First-principles data

We ran DFT (LDA) on CdHfZn [I4mm] and found that its average volume per atom is 17.4 Å³ per atom.
We ran DFT (LDA) on 1T-hafnium disulfide (+1.5% (0001) biaxial strain) and found that its strain energy per atom is 4.611 meV per atom and its average of the two in-plane principal stresses (tension taken as positive) is 2.505 GPa.
We ran DFT-PBEsol on monoclinic Cs₂Na₃LiF₆ [C2] (remark: without LO-TO splitting) and found that its highest phonon wavenumber at q = 0 (without LO–TO splitting) is 386 1/cm.
When SrPbV2O8 [P-3] is calculated with rSCAN (remark: doubtful: it includes the strain energy of another functional's geometry), the ΔEf is -2.35 eV per atom.
When orthorhombic Nb₅Pt [Cmmm] is calculated with DFT-r2SCAN, the ΔEf is -0.27 eV per atom.
When monoclinic YPb₂NbO₆ [C2/m] is calculated with DFT-PBEsol, the speed of sound (shear waves, polycrystal) is 2.503 km s⁻¹ and the ΘD (elastic) is 345.9 K.
We ran vdW-DF3-opt2 on orthorhombic CdBiP [I2₁2₁2₁] and found that its ΔEf is 0.06 eV per atom.
We ran DFT-HSE06 on monoclinic HfZr₂TiN₂ [Pm] and found that its DOS within ~0.2 eV of EF is 0.348 states/eV per atom.
When cubic W₃Nb [Pm-3n] is calculated with PBEsol+DMFT, the largest long-lived d-shell local moment in the paramagnetic state is 0.089 μB, the largest instantaneous d-shell moment m_inst is 1.709 μB and the ratio of the quasiparticle effective mass to the band mass is 1.028.
When hexagonal Zr₄InO₂S [P-6m2] is calculated with SevenNet-0 (machine-learned potential), the elastic stiffness coefficient c44 is 42.38 GPa, the Poisson's ratio (Voigt–Reuss–Hill average) is 0.350, the speed of sound (longitudinal, polycrystalline) is 5.313 km s⁻¹, the speed of sound (shear waves, polycrystal) is 2.553 km s⁻¹ and the ΘD (elastic) is 336.7 K.
When NaLiAgP [F-43m] is calculated with PET-MAD-S 1.6 (machine-learned potential), the VRH shear modulus G is 19.94 GPa, the Young's modulus E in the Hill approximation is 53.32 GPa, the elastic stiffness coefficient c11 is 71.08 GPa, the elastic stiffness coefficient c12 is 46.37 GPa, the elastic stiffness coefficient c44 is 27.47 GPa and the Poisson's ratio (Voigt–Reuss–Hill average) is 0.337.
When tetragonal LaScNb₂O₈ [I-4] is calculated with DFT-PBEsol, the lowest zone-center optical phonon frequency (negative if imaginary) is 83.80 1/cm, the average electronic part of the relative permittivity is 5.282, the long-wavelength index of refraction (isotropic average) is 2.298 and the optical birefringence (extraordinary minus ordinary) is -0.080.